First-principles data

## isolated slab with 6 metal-atom layers built from bulk ferroelectric Pca21 HfO₂ in the (100) orientation, polar axis c, 1×2 cell, bare, doped with 1 Al for Hf and 1 F for O per 51 Å² cell, dopants in the outermost cation layer
r2SCAN on r2SCAN+rVV10 geometries results
remark: not checked against measurements
incorporation energy per incorporated Al, from α-Al2O3 plus HF, with m-HfO₂ and H₂O as by-products: -1.636 eV per Al
change in vacuum-level discontinuity on dopant incorporation (surface near the dopants minus remote surface): 0.77 eV